Simulation summary

Compound	Case	Functional	Remark	Occupied H single-particle level referenced to the conduction band edge, charge -1 [eV]
H interstitial in low-density amorphous InGaZnO4 (5.53 g/cm³)	5 sites averaged, local shell In1Zn1	DFT-HSE06	a learned potential made the glass; probably too shallow; leaves out levels buried in the valence band	-2.00